compound	space group	case	theory	remark	result
α-quartz SiO2	P3221	Br on O's site, in its lowest form at each charge	HSE06	not checked against measurements	relaxation volume for q = +1, EF at the VBM 22.0 Å³; relaxation volume (charge state +1, electron reservoir at the CBM) 38.9 Å³; formation energy shift per percent of tensile biaxial (001) strain, q = +1, at EF = EV -79 meV/%; strain sensitivity of the defect formation energy under [100] uniaxial tensile stress, signed minimum over orientations (q = +1, Fermi level at VBM) -67 meV/%; max. dE_f/dε over orientations (uniaxial stress ∥ [100], tensile ε > 0, q = +1, EF = E_VBM) -21 meV/%
fluorine substituting for oxygen in amorphous InGaZnO4 generated with a cooling rate of 270 K/ps	-	average over 3 sites with 2 In and 1 Ga in the defect anion's first shell, εF at the CBM, chemical potentials ½E(F2) and ½E(O2)	HSE06	a learned potential made the glass; not checked against measurements	energy of formation for charge state +1 -0.56 eV